Simulation summary

Calculations on the aqueous reaction H2O2 + Ge(OH)3(OGeF2(OH)) → GeF2(OH)(OOH) + Ge(OH)4 (undissociated molecules at 1 mol/L in pure water, no explicit solvent) with LC-ωPBE-D3(BJ)/SMD//B3LYP-D4 (remark: checked against only a few measurements) yield a free energy of reaction ΔGr (T = 25 °C) of 27.6 kJ mol⁻¹.

With DFT-r2SCAN, we obtain for Bi-doped SiGe (F-43m, 2.2×10²⁰ cm⁻³, 0.926% of Si sites substituted) (ordered alloy, neutral dopants in a periodic supercell, undoped r2SCAN lattice parameters, without SOC) (remark: the same calculation in HSE06 missed its lab check) an electron conductivity effective mass of 0.332 mₑ and an unscreened plasma frequency of 0.949 eV.

Calculations on an isolated pair of neutral Si and W atoms (lowest electronic state found, relative to the separate atoms) with scalar-relativistic LDA (remark: not checked against measurements) yield an interatomic potential energy U(r) at r = 0.25 Å of 9673.6 eV, an interatomic potential energy U(r) at r = 0.3 Å of 6144.4 eV, an interatomic potential energy U(r) at r = 0.35 Å of 4107.1 eV, an interatomic potential energy U(r) at r = 0.4 Å of 2853.8 eV, an interatomic potential energy U(r) at r = 0.45 Å of 2031.1 eV and an interatomic potential energy U(r) at r = 0.5 Å of 1463.5 eV.

Calculations on an O atom (bonded to 2 In, 1 Ga and 1 Zn; 2.57 Å from the defect) at an O vacancy holding two H (charge +2; as one H on metal and a hydroxyl; the missing O was bonded to 3 In and 1 Zn; nearest metals Zn at 1.7 Å, In at 2.2 Å, In at 2.3 Å, In at 2.5 Å and Zn at 3.0 Å) in amorphous InGaZnO4 (a-InGaZnO4) with LAK on r2SCAN geometries (remark: such values missed their lab check; a learned potential made the glass) yield a ¹⁷O quadrupolar coupling constant C_Q of 3.58 MHz.

Calculations on the reaction [Co(NH3)3(H2O)3]²⁺ ⇌ [Co(NH3)3(OH)]⁺ + 2 H2O + H⁺ in aqueous solution with ωB97M-V/SMD//B3LYP-D4 with no outer waters and a literature proton hydration energy (remark: this method missed its lab check; the method's mean absolute error on like measurements is 4.1 log units) yield a pKa (25 °C) of 6.4 and a standard Gibbs free energy of reaction at 25 °C of 36.5 kJ mol⁻¹.

Calculations on the reaction Hhfac → hfac* + H* (by O-H scission; Hhfac = hexafluoroacetylacetone (enol)) on bare Mo(110) surface (1.12 nm² periodic slab model) with RPBE//r2SCAN+rVV10 (remark: not checked against measurements) yield an adsorbed-product state energy with respect to the isolated reactants (with annealing of the surface) of -2.29 eV.

Calculations on In-site-doped In2O3 (Ia-3) with [Ge]/([Ge] + [In]) = 3.12% (9.5×10²⁰ cm⁻³) (periodic supercell, dopant charge state q = 0, site next to 6 O, undoped r2SCAN cell parameters, site point group -3, SOC not included) with HSE06 on r2SCAN geometries (remark: not checked against measurements; another form is close in energy, and other methods may prefer it) yield a relative band velocity at EF (doped/undoped, with the dopant-array band-folding correction) of 1.01, a spectral weight of the unfolded band at the Fermi surface of 97 %, a Ge character of the band at the Fermi surface of 2.5 % and a contribution of the replaced host atom to the band at the Fermi surface before doping of 1.7 %.

With r2SCAN with semicore states, we obtain for an O atom (bonded to 1 In, 1 Ga and 2 Zn at 1.89 to 2.17 Å) in amorphous In-Ga-Zn oxide (In:Ga:Zn = 1:1:4) (defect-free, quenched sample 3) (remark: such values missed their lab check; a learned potential made the glass) a ¹⁷O quadrupolar coupling constant C_Q of -2.89 MHz.

With CCSD(T)//PBE0-D3(BJ), we obtain for the gas-phase reaction BMe(OH)2 → B(OH)2 + Me (remark: not checked against measurements) a bond dissociation enthalpy at 298 K of 437.2 kJ mol⁻¹.

With r2SCAN-D4//ωB97X-D3(BJ), we obtain for the gas-phase dissociation PCl2(OEt) → PCl(OEt) + Cl (remark: not checked against measurements) a dissociation energy at 0 K of 3.54 eV.

With DFT-r2SCAN, we obtain for Gd/Ta-codoped ZrO2 in the antipolar Pbca phase, 12.5 cation% Gd and 12.5 cation% Ta (zero pressure, one Zr24Gd4Ta4O64 SQS) (remark: not checked against measurements) a smallest pseudocubic lattice constant of 5.071 Å, an intermediate-length cell edge in the pseudocubic setting of 5.126 Å and a length of the longest pseudocubic cell edge of 5.281 Å.

With DFT (LDA), we obtain for wurtzite GaN with Y on 33.3% of the cation sites ((0001) film at -2% biaxial strain, one quasi-random Ga32Y16N48 cell) (remark: not checked against measurements) a stiffened longitudinal acoustic velocity along c of 6.66 km/s.